Compound  Symmetry  Case  Method  Remark  Result
β-Si3N4  -  Ge at the Si position, total magnetic moment 1 μB for q = -1 and 0 μB for q = -2  HISS  one charge is never the lowest (negative U); it has rearranged away from the named sites; this method missed its lab check  transition level ε(−1/−2) measured from the VBM 4.45 eV; transition level ε(−1/−2) measured down from the CBM 2.18 eV
zinc-blende GaP  F-43m  interstitial C  DFT-HSE06  a lower state may be missing; this method missed its lab check  transition level ε(+1/0) measured from the VBM 0.96 eV; transition level ε(+1/0) measured down from the CBM 1.30 eV; transition level ε(0/−1) measured from the VBM 1.51 eV; transition level ε(0/−1) measured down from the CBM 0.75 eV